Computed values

## Ru2MoTi (space group Cmcm, No. 63)
PET-OMat-S (machine-learned potential) results
E_form: -0.28 eV/atom

## TiLaAs2 (space group R-3m, No. 166)
PBEsol results
direction-averaged ρλ: 16.39 10⁻¹⁶ Ω m²
(ρλ)_ab: 18.31 10⁻¹⁶ Ω m²
c-axis resistivity–mean free path product: 13.55 10⁻¹⁶ Ω m²
VRH Poisson's ratio: 0.276
polycrystalline longitudinal elastic wave velocity vl: 5.019 km s⁻¹
transverse wave speed cT in a polycrystalline solid: 2.793 km s⁻¹